First-principles data

Formula, Space group, Functional, Cohesive energy [eV/atom], experiment
Al2SrTe4, I422, AFQMC, 3.628, -
AlSb, -, AFQMC, 3.486, "cohesive energy = 652 kJ/mol, or 3.38 eV per atom (heats of formation)"
CsBr, P63/mmc, AFQMC, 3.097, CsBr (Pm-3m): cohesive energy = 3.05 eV per atom (from formation heats)
ZnLiAsO4, I-4, AFQMC, 4.243, -